1. Cl-passivated 2×1 Si(100) surface with each dimer atom capped by a single Cl, recoil ejection of SiCl from the surface, kick 25° from the outward normal at a random open azimuth to the group SiCl as a whole, which has 3 Si-Si bonds to the surface and whose Si lies 1.94 Å below the highest atom, 1.18 nm² cell at 0 K: HSE06 on r2SCAN geometries (remark: the same calculation in r2SCAN missed its lab check on differences between elements' cohesive energies) single-point removal energy of neutral SiCl with no geometry optimization 6.27 eV